Computed values

We ran r2SCAN+SOC on Cu4GaSn3Sr2 in P-4m2, no. 115 and found that its DOS within ~0.4 eV of EF is 0.406 states/eV per atom.
We ran r²SCAN on In5MgSe8 in I-4m2, no. 119 and found that its DOS within ~0.4 eV of EF is 0.213 states/eV per atom.
When a neutral vanadium vacancy (Vac_V) in Mn4MoV in F-43m, no. 216 (24-atom cell) is calculated with GGA-PBEsol, the DOS within ~0.4 eV of EF is 1.365 states/eV per atom.
When In substituting for Sn in Zr6AuSn in Pm-3 (1 in 4) is calculated with HSE, the DOS within ~0.4 eV of EF is 0.648 states/eV per atom.
When Ag2Al2Cu in R3m, no. 160 is calculated with MS1, the DOS within ~0.4 eV of EF is 0.290 states/eV per atom.
We ran vdW-DF3-opt1 on Sc4SeTe5 in C2/m, no. 12 and found that its DOS within ~0.4 eV of EF is 0.240 states/eV per atom.
When a neutral Ru vacancy (V_Ru) in Hf2RhRu in Fm-3m, no. 225 (32-atom cell) is calculated with r²SCAN, the DOS within ~0.4 eV of EF is 0.681 states/eV per atom.
When Au2Ni4Sn7 in C2/m, no. 12 is calculated with r²SCAN, the DOS within ~0.4 eV of EF is 0.353 states/eV per atom.
We ran r²SCAN on a neutral Pt-on-Fe antisite defect (Pt_Fe) in FePt2Ta in I4/mmm, no. 139 (36-atom cell) and found that its DOS within ~0.4 eV of EF is 0.484 states/eV per atom, its spin polarisation near the Fermi level is -46.63 %, its total spin magnetic moment of the cell is 20.79 Bohr magnetons and its largest local magnetic moment (spin contribution) is 2.891 Bohr magnetons.
We ran DFT-LDA on a Mo dopant on a Mn site (Mo_Mn) in CrMnV2 in P4/mmm, no. 123 (1 in 8) and found that its DOS within ~0.4 eV of EF is 0.693 states/eV per atom.
When a neutral O vacancy (V_O) in CuOY3 in Cmcm, no. 63 (30-atom cell) is calculated with GGA-PBEsol, the DOS within ~0.4 eV of EF is 0.837 states/eV per atom.
We ran DFT-LDA on Ga substituting for Ag (site 2 of 2) in 4H-Ag in P63/mmc (25% Ga) and found that its DOS within ~0.4 eV of EF is 0.235 states/eV per atom.